Simulation summary

Q: What does r2SCAN+rVV10 give for Lu3RhS6 (No. 43)?
A: The crystal density is 6.21 g/cc, the decomposition energy (negative if stable) is 85 meV per atom and the cohesive energy E_c is 5.63 eV/atom.

Task: estimate the r2SCAN+rVV10 result for K2AsP2 (Fmmm).
Answer: crystal density 2.47 g/cc, decomposition energy (negative if stable) 15 meV per atom and cohesive energy E_c 2.94 eV/atom

Q: What does r2SCAN give for K3Cu2GeP3 (No. 63)?
A: The crystal density is 3.27 g/cc, the decomposition energy (negative if stable) is -18 meV per atom and the cohesive energy E_c is 3.15 eV/atom.

Q: What does r2SCAN give for Sc2Zr3PbB8Bi (No. 156)?
A: The crystal density is 7.05 g/cc, the cohesive energy E_c is 6.16 eV/atom and the density of states at the Fermi level is 0.304 per eV per atom.